Computed values

## ordered AlSb0.75As0.25 [P-43m], Sb_Al defect
HSE06 hybrid DFT results
remark: further charges may be stable
300 K emission peak width (FWHM) for capture of a CBM electron by the +2 charge state: 0.24 eV

## ZnInGaO4 (indium gallium zinc oxide) [R3m], As_O defect, position 3a, x/a = 0, y/b = 0, z/c = 0.36
r2SCAN with HSE06 band edges results
remark: further charges may be stable
emission FWHM at 300 K for hole capture in charge state -1: 0.49 eV